Calculated properties

Task: estimate the DFT-r2SCAN result for CsBa2Ta3O10 (space group P4/mmm).
Answer: hole mass (in the ab plane) 1.3 m_e

Q: What does DFT-r2SCAN give for yttrium oxyfluoride (space group Pbca)?
A: The hole mass (along a) is 0.76 m_e, the hole mass (along c) is 3.6 m_e and the hole mass (along b) is 24 m_e.

Task: estimate the r2SCAN+U result for SnMn2CaO6 (space group R3).
Answer: hole mass (in the ab plane) 1.1 m_e and hole mass (along c) 1.1 m_e

Q: What does r2SCAN+U give for double perovskite CrCa2SbO6?
A: The hole mass (at 5° from a) is 2.5 m_e, the hole mass (along b) is 2.5 m_e and the hole mass (at 5° from the normal to the ab plane) is 2.9 m_e.

Task: estimate the r2SCAN+rVV10 result for BaCs2I2Cl2 (space group I4/mmm).
Answer: hole mass (in the ab plane) 4.0 m_e and hole mass (along c) 8.5 m_e

Task: estimate the r2SCAN+rVV10 result for C5H3NOS (space group P21/c).
Answer: hole mass (at 3° from a) 4.3 m_e, hole mass (along b) 21 m_e and hole mass (at 3° from the normal to the ab plane) 48 m_e

Q: What does r2SCAN+rVV10 give for Rb2SiAs2 (space group Ibam)?
A: The hole mass (along c) is 0.44 m_e, the hole mass (along b) is 1.6 m_e and the hole mass (along a) is 2.7 m_e.

Q: What does DFT-r2SCAN give for Ag2SrF6 (space group P2_1/m)?
A: The hole mass (at 11° from the normal to the bc plane) is 5.2 m_e, the hole mass (along b) is 20 m_e and the hole mass (at 11° from c) is 26 m_e.

Q: What does r2SCAN+U give for WTaCaO6 (space group P4_2nm)?
A: The hole mass (in the ab plane) is 9.8 m_e and the hole mass (along c) is 26 m_e.

Task: estimate the DFT-r2SCAN result for LiCsP2O6 (space group Fdd2).
Answer: hole mass (along a) 26 m_e and hole mass (along b) 35 m_e

Task: estimate the DFT-r2SCAN result for Ta2YCs3O8 (space group P-3m1).
Answer: hole mass (in the ab plane) 4.9 m_e and hole mass (along c) 3.8 m_e

Q: What does r2SCAN+U+rVV10 give for Mn(NH3)2Br2 (space group C2/m)?
A: The hole mass (along c) is 1.7 m_e, the hole mass (along b) is 12 m_e and the hole mass (along a) is 12 m_e.

Q: What does r2SCAN+U+rVV10 give for CrCdNaCl6 (space group P-31c)?
A: The hole mass (in the ab plane) is 5.7 m_e and the hole mass (along c) is 4.1 m_e.

Q: What does r2SCAN+rVV10 give for Rb2Se2 (space group P-62m)?
A: The hole mass (in the ab plane) is 8.1 m_e and the hole mass (along c) is 1.1 m_e.

Task: estimate the r2SCAN+rVV10 result for Pd(BF4)2 (space group C2/m).
Answer: hole mass (along c) 5.8 m_e and hole mass (normal to the bc plane) 44 m_e

Task: estimate the r2SCAN+rVV10 result for Rb2CsTeF (space group P4/mmm).
Answer: hole mass (in the ab plane) 0.81 m_e and hole mass (along c) 3.6 m_e